YPd4P2 (space group P4_2/mnm, tetragonal), neutral native yttrium interstitial, 28-atom cell, from the pure elements
functional: MS1
remark: doubtful: it includes the strain energy of another functional's geometry
defect formation energy: 3.2 eV

Fe9Co2Pt (space group P4/mmm, tetragonal), neutral platinum antisite on the iron site (next to 4 Co and 10 Fe), 24-atom cell, from the pure elements
functional: PET-OMat-S (machine-learned potential)
defect formation energy: -0.2 eV

Pd3Ag2Al (space group C2/m, monoclinic), neutral silver vacancy (site 3 of 3), 36-atom cell, from the pure elements
functional: optB88-vdW
remark: doubtful: it includes the strain energy of another functional's geometry
defect formation energy: 1.2 eV

CaNi4Au8 (space group C2/m, monoclinic), neutral calcium antisite on the nickel site, 26-atom cell, from the pure elements
functional: HSE06
remark: doubtful: it includes the strain energy of another functional's geometry
defect formation energy: -0.1 eV

La2NiAg (space group P21/m), neutral Ag vacancy, 32-atom cell, from the pure elements
functional: r2SCAN+SOC
remark: doubtful: it includes the strain energy of another functional's geometry
defect formation energy: 0.8 eV

NbMo15 (space group Pm-3m, cubic), neutral boron interstitial, 32-atom cell, Nb-rich
functional: r2SCAN+D3(BJ)-ATM
defect formation energy: 1.8 eV

Mg3Zn4S2Se5 (space group R3m, rhombohedral), neutral zinc vacancy (site 3 of 4), 42-atom cell, from the pure elements
functional: PBEsol
remark: doubtful
defect formation energy: 3.6 eV

CoNi2Ga6 (space group P-3m1, trigonal), neutral cobalt antisite on the nickel site, 36-atom cell, from the pure elements
functional: PBEsol
defect formation energy: 0.4 eV